ordered AlP0.5As0.5(11-20) surface (space group R3m), t_film = 11.8 Å / DFT-LDA / calculated electronic band gap 1.01 eV
SnGe3Si8 (space group P3m1) / r²SCAN+rVV10 / calculated largest energy gap near the Fermi level 0.312 eV / calculated E_LUMO − E_HOMO 0.312 eV
fcc palladium / DFT (PBE) / Drude plasma energy ħω_p averaged over directions 7.441 eV / bulk resistivity × MFP, directional mean 4.135 10⁻¹⁶ Ω m²; vs experiment: plasma energy 6.5 eV (crystalline, Drude fit)
Ni-Fe compound Ni3Fe (space group I4/mmm), (100)-oriented surface, t_film = 7.0 Å / SevenNet-0 (machine-learned potential) / γ_surf 1.97 J/m²
cobalt nickel silicide (CoNiSi4) (space group C2/m) / DFT (PBEsol) / formation energy -0.56 eV atom⁻¹
GaSb (space group I-4m2) / DFT (PBEsol) / cell volume per atom 22.8 A^3/atom
monoclinic InGaO3(001) surface (space group C2/m), t_film = 11.8 Å / HSE06@PBE / calculated min. direct gap 2.183 eV; vs experiment: bulk InGaO3 (β-Ga2O3 type, C2/m): band gap 3.3 eV (approximate)
indium monotelluride (space group R3m), atomically thin sheet, number of layers: 1 / PBE+D3(BJ) / formation energy -0.20 eV atom⁻¹